Formula	Space group	Theory	Remark	net spin moment [μ_B/atom]
Li2CuGe	F-43m, #216	r²SCAN	-	0.00
TiRe3	Immm, #71	r²SCAN	-	0.00
Ruddlesden–Popper Sr3Ti2O7	I4/mmm, #139	HSE	-	0.00
Nb3GaC2	P63/mmc, #194	r2SCAN+rVV10	-	0.00
RbAsO2	Pbcm, #57	r²SCAN	-	0.00
SmNiSi3	I4mm, #107	r²SCAN	4f moments left out	0.00
NbS2	P-6m2	rev-vdW-DF2	-	0.00
TiPt8	I4/mmm, #139	r²SCAN	-	0.00
GaGeO3	P21/c, #14	HSE	-	0.00
BaAg2BiSb	P4/nmm, #129	r2SCAN+rVV10	-	0.00
Pd23CuSb12Te12	R3, #146	r²SCAN	-	0.00
AgAu2InSb2	Cmcm, #63	r2SCAN+rVV10	-	0.00
CaIrB	C2/m, #12	r²SCAN	-	0.00
Ti2Te	Pnma, #62	GGA-PBEsol	-	0.00
CuInTe2	I-42d	r²SCAN	-	0.00
MgHf3N4	I4/mmm, #139	r2SCAN+rVV10	-	0.00